one Sc atom on free-standing monolayer 1H-MoSe2 with O in place of one Se of the upper face was studied in HSE06+rVV10 on r2SCAN+rVV10 geometries (remark: not checked against measurements), where its penetration barrier through the sheet from the most stable site equals 2.83 eV.
O interstitial near the interface of SiO2 and Si0.75Ge0.25(110) strained to Si (0.3 Å into the amorphous SiO2 from interface 1, bonded to 2 Si at charge 0) was studied in HSE06 (remark: one site in one model; shallow levels aren't counted; the defect moves or rebonds away from this site), where its charge state stable throughout the band gap of Si0.75Ge0.25 equals 0.00 e.
Within ωB97M-V//r2SCAN+rVV10, H2 on an a-HfO2 slab with a surface density of 6.7 F per nm² (non-dissociative adsorption, θ = 0.84 nm⁻²) (remark: not checked against measurements; one small patch, and a learned potential made the glass; the surface is metastable, as it has a lower form) is found to have an adsorption energy, defined as E(adsorbate/surface) − E(surface) − E(free adsorbate) of -0.20 eV.
The reaction Si-H* + Ti(OMe)4 → Si-Ti(OMe)3* + MeOH (ligand exchange on a hydrogen-ended surface) on Si(100)-2×1 slab with the dangling bond of every dimer atom saturated by one H (calculated in a cell of 1.18 square nanometers) was studied in r2SCAN+rVV10 (remark: its k-points omit Γ, so the gap may be too wide), where its highest occupied orbital energy E_HOMO of the unreacted slab (vacuum level at zero) equals -5.26 eV, its vacuum-aligned lowest empty level of the slab before the surface reaction equals -3.56 eV and its E_HOMO (slab, vs. vacuum, after reaction, any gas product removed) equals -4.54 eV.
Within r2SCAN+rVV10, the reaction H2O(g) → OH* + H* (dissociative adsorption; OH goes to the Sn atom and H to the Ge atom) at the two atoms of one dimer (bare Ge and bare Sn) on hydrogen-passivated (2×1) reconstruction of the germanium (001) surface, outside the reaction site (cell cross-section 2.56 nm² parallel to the surface) is found to have a d_O-Sn (new bond, final state) of 1.99 angstrom and a d_H-Ge (new bond, final state) of 1.54 angstrom.
Within r2SCAN+rVV10//rev-vdW-DF2, Al(CH3CH(CH2)CH3)2I adsorbed on Al/Cu-terminated θ-CuAl2(101) (remark: the same calculation in rev-vdW-DF2 missed its lab check; some starts fell apart, so it may be short-lived) is found to have an energy of adsorption (negative = exothermic) of -1.70 eV and a formation energy relative to Al(s), CH4(g), HI(g) and H2(g) of 3.01 eV.
Within TASK on r2SCAN geometries, InGaZnO4 (R3m) doped with tungsten to 4.9×10²⁰ atoms/cm³ (4% of the indium sites) (Ga and Zn in separate layers, periodic neutral dopants, undoped r2SCAN lattice, site symmetry 3m, no SOC) (remark: the same calculation in HSE06 missed its lab check; dopant states pin the Fermi level, so the carrier count is an estimate) is found to have a Fermi energy measured from the top of the valence band of 3.050 eV, an increase in the optical gap ΔEg,opt of 0.383 eV, a m*_opt (electrons) of 0.328 m₀ and a bare plasma frequency ωp of 0.800 eV.
Within HSE06 ΔSCF on r2SCAN geometries, Ca on Ga's site next to a vacancy of O in β-Ga2O3 (C2/m) (charge -1, on the O site with 3 Ga at 1.84 to 1.94 Å and the Ga site with 6 O at 1.94 to 2.07 Å, atom: O with 2 Ga at 1.80 to 1.90 Å and 1 Ca at 2.20 Å, 2.2 Å from the defect) (remark: such values missed their lab check) is found to have an oxygen 1s core-electron binding energy minus its value at the same site in the defect-free lattice of -1.02 eV and an O 1s BE shift referenced to the mean over O sites in the pristine host of -1.25 eV.
Within LAK on r2SCAN geometries, a Zn atom (bonded to 4 O at 1.94 to 2.06 Å) in amorphous indium zinc oxide with an atomic In:Zn ratio of 1:2 (sample 6, generated by quenching, no defect introduced) (remark: such values missed their lab check; a learned potential made the glass) is found to have a ⁶⁷Zn C_Q of -24.6 MHz.
Within a mean-field microkinetic model on r2SCAN+rVV10//rev-vdW-DF2 (worse than guessing on published processes), ZrSi2 thermal ALD on ZrSi2(021), Si-terminated (axes c < a < b), Zr(N(CH3)2)4 dose followed by SiH3CH3 dose (doses: 10 Pa for 2 s then 100 Pa for 10 s, with 5 s purges) (remark: this model missed its lab check; growth from the precursor alone may be false; the model has no sink for the precursor's carbon, so any that stays limits growth; saturation is unsure, as dense layers rebuild the surface; no growth of ZrSi2, with solid Si3N4 favoured; that may be false, as this functional puts deposition too far uphill) is found to have a net Si growth per cycle at 100 °C of 0.00 atoms/nm² and a net Zr growth per cycle at 100 °C of 0.00 atoms/nm².
An O atom (bonded to 2 In and 1 Ga at 1.83 to 2.15 Å) in amorphous indium gallium oxide with an atomic In:Ga ratio of 2:1 (sample 3, generated by quenching, no defect introduced) was studied in LAK on r2SCAN geometries (remark: such values missed their lab check; a learned potential made the glass), where its ¹⁷O NMR quadrupolar coupling parameter C_Q equals 3.48 MHz.
Within HSE06+D3(BJ), an O vacancy with added 2 H near the interface of amorphous Al2O3 on SnO(001) (at a depth of 2.7 Å in the SnO from interface 1) (remark: one site in one model; the passivant doesn't stay bonded at the defect) is found to have a net spin magnetic moment in charge state +1 of 1 Bohr magnetons and a highest Hirshfeld atomic spin density, on Sn, q = +1 of 0.40 Bohr magnetons.
A pair made of a Si-for-La substitution and a Si-for-La substitution (Si_La–Si_La) in hexagonal lanthana (0 charge state, slightly distorted from Cs to C1 symmetry) was studied in r2SCAN, where its avg. Si–O separation (4 O neighbours, Si of the defect nearer to its closest O) equals 1.657 angstrom, its average Si–O bond length (2 bonds) for the defect Si atom farther from its nearest O equals 1.719 angstrom and its total spin magnetic moment equals 0 Bohr magnetons.
Within RPBE//rev-vdW-DF2, the elementary step Rh(CH2CHCH2)3* → Rh(CH2CHCH2)2* + CH2CHCH2* over Rh(211) in the presence of 7.3 preadsorbed CO species per nm² (1.78 nm² of surface per periodic cell) (remark: any barrier to entering the layer is left out) is found to have a TS energy vs. gas-phase reactant of 1.73 eV.
Within transition-state theory on ωB97M-V//r2SCAN+rVV10, the etch step (*O)2Si(OH)2 + HF(g) + MeOH(g) → (*O)2SiF(OH) + CH3OH(g) + H2O(g) (HF replacing OH, with MeOH as the proton's relay) on α-quartz SiO2(0001) with 9.7 Q2 silanols (OH groups) per nm² (simulation cell with a 1.44 nm² cross-section parallel to the surface) (remark: r2SCAN+rVV10 missed its lab check on barriers; the products lie above the transition state) is found to have a lg(k/s⁻¹) at 25 °C, reactant already adsorbed of 1.3, a lg(k/s⁻¹) at 250 °C, reactant already adsorbed of 6.0 and a lg(k/s⁻¹) at 600 °C, reactant already adsorbed of 8.6.
Within PBEsol on r2SCAN geometries, the recoil ejection of Cu from the surface of clean Cu(111) + 6.1 O/nm² (outward kick perpendicular to the surface on the Cu atom (9 Cu-Cu plus 1 Cu-O surface bonds, 1.13 Å below the top atom), 0.66 nm² supercell at 0 K) (remark: the same calculation in r2SCAN missed its lab check on differences between elements' cohesive energies) is found to have a ΔE for removal of neutral Cu to infinity (all atoms frozen) of 5.35 eV.
A surface Al atom (bonded to 3 O, and to N of the adsorbate; 0.1 Å below the adsorbate-free surface's top heavy atom) beside intact adsorbed SiMe3(NMe2) on pristine surface of amorphous Al2O3 (surface coverage 0.90 nm⁻²) was studied in r2SCAN on r2SCAN+rVV10 geometries (remark: one small patch, and a learned potential made the glass; at best metastable, as a reacted form is lower), where its ground-state q_Bader(Al) equals 2.46 e and its Bader charge on Al in the core-hole state, including the charge of the hole equals 2.90 e.
The removal of one surface atom as H2O(g) on rearranged bare monoclinic ZrO2(001) after adsorption of 8.4 HCl/nm² (simulation cell with a 1.07 nm² cross-section parallel to the surface) was studied in rev-vdW-DF2//r2SCAN+rVV10 (remark: not checked against measurements; a rebuilt layer, which a real surface needn't reach; an upper bound), where its energy cost of removal at the easiest site found, with any ligands abstracted from the surface equals 1.28 eV.
Within r2SCAN, the defect pair of chlorine and off-center oxygen, each replacing one nickel atom, in NiAl (nickel monoaluminide) (No. 221) (structure type: CsCl, supercell: 108 sites, pair distance: 3.03 Å, site-to-site distance: 2.86 Å, shared host neighbors: none, O coordination: 4 Al + 1 Ni) is found to have a nearest O–Al separation of 1.98 angstrom and an off-center displacement of O of 1.11 angstrom.
An O atom (bonded to 2 In and 2 Ga; 3.91 Å from the defect) at interstitial H (charge -1; as a hydroxyl; nearest metals Ga at 2.4 Å, Ga at 2.5 Å, Ga at 2.7 Å, Ga at 2.8 Å and In at 3.2 Å) in amorphous In-Ga oxide (In:Ga = 1:2) was studied in r2SCAN (remark: such values missed their lab check; a learned potential made the glass; it may ionize in a larger cell; metals trap two of the electrons, and in HSE06 such forms are almost never as stable as charge +1), where its ¹⁷O NMR quadrupolar coupling parameter C_Q equals 2.58 MHz and its ηQ equals 0.15.
Within r2SCAN on HSE06 geometries, a Sn-for-P substitution (Sn_P) in zincblende gallium phosphide (No. 216) (charge 0, spin 1/2, about C1 symmetry, nucleus: P with 4 Ga at 2.33 to 2.37 Å, 3.97 Å from the atom with the most spin) (remark: the isotropic part lacks core polarization) is found to have an isotropic component of the phosphorus-31 hyperfine tensor of 31.4 MHz and a dipolar ³¹P hyperfine coupling T (A∥ = A_iso + 2T) of 13.2 MHz.
Within r2SCAN+rVV10, the reaction Al-N + HCl → Al-Cl + H-N of one molecule with one Al-N bond in amorphous Al3O3N (at one 1.84 Å bond picked as typical, with the attacked Al bonded to 1 O and 3 N, and the leaving N to 4 Al at angles of 102°, 107° and 118° to the bond, in the product) (remark: a learned potential made the glass; other bonds change too; the molecule falls apart with no barrier; the attacked bond doesn't fully break) is found to have an Al–N distance for the scissile bond (attacked to departing atom) of 1.90 angstrom, a distance between the attacked Al and the Cl of the molecule of 2.62 angstrom, a distance of the transferred hydrogen atom from the molecule's chlorine atom of 2.01 angstrom and a distance between the leaving N and the transferred H of 1.02 angstrom.
Pb on Mg's site in MgZnSe2 (P-4m2) (an ordered alloy) was studied in r2SCAN+rVV10 with HSE06 band edges (remark: spin-orbit coupling matters here, and is left out; the host's gap may be too narrow), where its trap level Et − Ev (+2/+1) equals 0.60 eV, its trap depth Ec − Et (+2/+1) equals 2.34 eV, its trap level Et − Ev (+1/0) equals 1.21 eV and its donor ionization energy (+1/0) equals 1.73 eV.
Within ωB97X-D3(BJ), gaseous Co(EtCp)(OH) (name: (ethylcyclopentadienyl)(hydroxo)cobalt) is found to have a zero-point energy of 4.184 eV.